At the r2SCAN+rVV10 level, defective CaTiO3 (perovskite, 8 f.u. cell, 1 Ti vacancy + 2 O vacancies) (lowest-energy config. found, stress σ = 0, s.g. P1) (remark: not checked against measurements) shows a mean bond distance around Ca of 2.451 Å, a shortest Ca bond length of 2.277 Å, a Ca-site ECoN of 7.1, a maximum Ca displacement from the ideal position of 0.59 Å, a mean bond distance around Ti of 1.927 Å and a shortest Ti bond length of 1.715 Å.
According to a collision-limit estimate on ωB97M-V//PBE0-D3(BJ), the gas-phase reaction AlMe2(NEt2) → AlMe2 + NEt2 (remark: not checked against measurements) has a maximum possible log10 k∞ at 200 °C, k∞ in s⁻¹ of -24.4, a maximum possible log10 k∞ at 300 °C, k∞ in s⁻¹ of -16.7 and a maximum possible log10 k∞ at 400 °C, k∞ in s⁻¹ of -11.3.
According to GGA-PBEsol, N-doped Σ9 (114)[1-10] symmetric tilt grain boundary of fcc Rh (1 solute atom per 1.23 nm²) (remark: the same calculation in r2SCAN missed its lab check) has a solute binding energy at the most stable site relative to an interstitial site in bulk Rh, negative if bound of -1.08 eV.
At the RPBE-D3//r2SCAN+rVV10 level, SiH4 adsorbed on NH2/NH3-terminated AlN(0001), 3 NH2 and 1 NH3 per 4 top Al atoms (intact molecule, surface coverage 1.00 nm^-2) (remark: not checked against measurements; the slab has an unscreened polarization field) shows an E_ads (negative for stable adsorption) of -0.23 eV.
According to ωB97M-V//PBE0-D3(BJ), the gas-phase reaction NbCl4 → NbCl3 + Cl (remark: not checked against measurements) has a bond strength as the dissociation enthalpy at T = 298 K of 396.1 kJ/mol, a ΔG_rxn at 298 K and 1 bar of 354 kJ/mol, a ΔG_rxn at 500 K and 1 bar of 325 kJ/mol and a ΔG_rxn at 700 K and 1 bar of 296 kJ/mol.
According to rev-vdW-DF2//r2SCAN+rVV10, the etch step (*Ge)2GeF2 + HF(g) → (*Ge)GeF3 + *GeH (HF breaking the Ge-Ge back bond; once the site has reacted with 1 HF) on Ge(100)-(2×1), with one H on each dimer atom (1.28 nm² cell) (remark: not checked against measurements) has a reactant adsorption energy (negative if bound) of -0.44 eV and a ΔE_rxn from isolated reactants to product of 0.00 eV.
According to r2SCAN+rVV10, tetragonal (P42/nmc) HfO2 with Al on 3.12% of the cation sites and Ta on 3.12% of the cation sites (stress-free, one quasi-random Hf30AlTaO64 cell) (remark: this method missed its lab check; the tetragonal cell is distorted, and is tetragonal only on average; the cell is held, and may deform if free; functionals disagree widely) has a one third of the trace of the static dielectric tensor at fixed strain of 45.9, a smallest principal value of εr^S (static) of 17.5, an intermediate principal static dielectric constant at constant strain of 55.8 and an ε_max^S (static, largest principal value) of 64.4.
At the binary-encounter-Bethe (BEB) theory on Hartree-Fock orbitals with an ωB97M-V threshold level, gaseous Ru(acac)3 (name: tris(acetylacetonato)ruthenium) (remark: not checked against measurements; Hartree-Fock's electronic state may differ from DFT's) shows an ionization rate constant Kiz for Maxwellian electrons at Te = 2 eV of 1.5e-15 m³/s, an ionization rate constant Kiz for Maxwellian electrons at Te = 3 eV of 9.5e-15 m³/s, an ionization rate constant Kiz for Maxwellian electrons at Te = 5 eV of 5.6e-14 m³/s and an ionization rate constant Kiz for Maxwellian electrons at Te = 10 eV of 2.9e-13 m³/s.
At the r²SCAN level, a Ga atom (bonded to 4 O at 1.82 to 1.87 Å) (the higher in coupling of 2 such) in amorphous InGaZnO4 with a low mass density of 5.53 g cm⁻³ (pristine, quenched model 2) (remark: such values missed their lab check; a learned potential made the glass) shows a ⁷¹Ga NMR quadrupolar coupling parameter C_Q of -12.0 MHz and a ηQ of 0.66.
According to r2SCAN+rVV10, the reaction [C5H7O2]* + HfCp2Me2 → Me* + [C5H7O2]Hf(C5H5)2Me* (HfCp2Me2 = bis(cyclopentadienyl)dimethylhafnium) at a full inhibitor layer of acetylacetone (enol) (bound by Hacac + OH* → C5H7O2* + H2O; 3.3 per nm²), less one molecule per cell, on amorphous HfO2 with 6.7×10¹⁴ OH/cm² (simulation cell cross-section 1.19 nm²) (remark: an unconfirmed saddle; one patch of a glass that a learned potential made) has a reacting Hf-O distance at the transition state (shorter of two) of 2.26 Å, a longer reacting Hf-O distance at the transition state of 3.93 Å, a reacting C-Hf distance at the transition state (shorter of two) of 2.48 Å and a longer reacting C-Hf distance at the transition state of 2.60 Å.
At the r2SCAN+rVV10 level, the reaction Si-CH3 + H2 → Si-H + CH4 of one molecule with one Si-CH3 bond in amorphous hydrogenated silicon carbonitride (a-SiCN:H) containing 39 at.% hydrogen (Si36N22C28H54 model) (scission of one 1.85 Å bond chosen for its low-energy product, with 2 N and 2 C around the attacked silicon and 3 H and 1 Si around the leaving carbon, whose other bonds lie 108°, 110° and 114° from it) (remark: this method missed its lab check on reaction energies; the glass is a bond-switching model) shows an overall reaction energy from the separated molecule and glass to the reacted glass and gaseous by-product (negative if exothermic) of -0.62 eV.
At the r²SCAN level, 3C-SiC (F-43m) with Al on 3.7% of the Si sites (1.8×10²¹ cm⁻³) (periodic array of neutral dopants, at the undoped r2SCAN lattice, no spin-orbit coupling) (remark: the same calculation in HSE06 missed its lab check) shows a computed band gap change of the undoped host at the same hole concentration in a jellium background of 0.046 eV, a hole effective mass from the plasma frequency (undoped host in jellium, same p) of 0.719 m0 and an unscreened Drude plasma frequency of the pure host with equivalent jellium-compensated hole doping of 1.85 eV.
According to transition-state theory on optB88-vdW//r2SCAN+rVV10, the reaction O-H* + Hf(NMe2)4 → O-Hf(NMe2)3* + HNMe2 (Hf(NMe2)4 = tetrakis(dimethylamido)hafnium) at a full inhibitor layer of (dimethylamino)trimethylsilane (bound by SiMe3(NMe2) + H* → SiC3H9* + C2H7N; 2.0 per nm²) on β-Si3N4(0001) surface with OH and NH densities of 6.0 and 6.0 nm⁻², respectively (at a gas pressure of 10 Pa, in a 1.50 nm² simulation cell) (remark: not checked against measurements; from a constrained structure, not a true saddle; the slab has a lower form; with estimated vibrations) has a log10 of the net turnover frequency in s⁻¹ at 150 °C, neglecting competing reactions of -8.8, a log10 of the net turnover frequency in s⁻¹ at 250 °C, neglecting competing reactions of -7.7 and a log10 of the net turnover frequency in s⁻¹ at 350 °C, neglecting competing reactions of -6.9.
According to DD-RSH-CAM, P_i in rutile germanium dioxide (space group P4_2/mnm) has a d_min(P–O), q = +5 of 1.51 Å, a d_min(P–O), q = +3 of 1.57 Å, a d_min(P–O), q = +1 of 1.72 Å and a d_min(P–O), q = -1 of 1.57 Å.
At the r²SCAN level, S_Si in silicon (remark: may be far off, from a poor partition) shows a Bader charge on S for defect charge state q = +2 of -1.20 e, a Bader charge on S for defect charge state q = +1 of -1.14 e and a Bader charge on S for defect charge state q = 0 of -1.11 e.
At the HSE06-D3(BJ)//r2SCAN+rVV10 with a ωB97M-V cluster correction level, the reaction SiH2Cl2(g) → SiH2Cl* + Cl* (dissociative adsorption) at the two atoms of one dimer (bare Ge and bare Ge) on otherwise H-covered Si0.75Ge0.25(001)-2×1, strained to the lattice of Si (−1.0%) (2.36 nm² cell) (remark: not checked against measurements; one random arrangement of the alloy) shows an adsorption energy before reaction (negative if bound) of -0.53 eV and an energy of reaction, from isolated reactants to product of -1.74 eV.